crystal, symmetry, functional, volume [Å³/atom]
RaPrCuS3, Pnma, r²SCAN+rVV10, 26
LiCaFeAs2, Cccm, DFT (r2SCAN), 19
HfTa6Al, Pm-3, DFT (PBEsol), 18
Ba2NbVO6, I4/mmm, r²SCAN+U, 13
PdB5P7O26, P2, DFT (r2SCAN), 11
Y3BiSb2, Immm, DFT (r2SCAN), 30
LiPdSn, P6_3/mmc, DFT (r2SCAN), 17
Bi2TeS2, R-3m, r²SCAN+rVV10, 29
Ag2InAlSe4, I-4, DFT (r2SCAN), 26
La(CO3)(NO3), P-6m2, r²SCAN+rVV10, 12
Zn3Ga3N5, P2/m, hybrid DFT (HSE06), 12
SrCa3Al3Si5, Pmm2, DFT (r2SCAN), 22
LiB, Fd-3m, DFT (r2SCAN), 7
Cs3LiZnGaSb3, P-6, HSE06+D3, 35
K4Cu2O3, P-1, r²SCAN+U, 22
Hf2BeB3, P-6m2, DFT (r2SCAN), 10
ScRe2B4, Immm, DFT (r2SCAN), 10
La2BiO2, Ibam, r²SCAN+rVV10, 23
TlBi3Te2I6, P-1, r²SCAN+rVV10, 41
CuAuSiTe3, P2_1, DFT (r2SCAN), 28
CeHfO4, P2/c, hybrid DFT (HSE06), 13
ZnBe3Se4, P6_3mc, DFT (r2SCAN), 19
Hf(SeO3)2, R-3, r²SCAN+rVV10, 16
Ge7Si, P-43m, DFT (r2SCAN), 22